{"formula": "bare (110) face of tungsten", "case": "reaction Ta(NMe2)5 → Ta(NMe2)4* + NMe2* (Ta(NMe2)5 = pentakis(dimethylamido)tantalum) at a full inhibitor layer of aniline (bound by aniline → C6H6N* + ½ H2; 2.7 per nm²), surface cell area 1.48 nm², p = 10 Pa", "xc": "transition-state theory on r2SCAN+rVV10", "remark": "not checked against measurements; with estimated vibrations", "log10 of the prefactor of the reaction from the adsorbed state in s⁻¹ (250 °C)": 9.6, "log10 of the rate constant of the reaction from the adsorbed state in s⁻¹ (250 °C)": -16.3}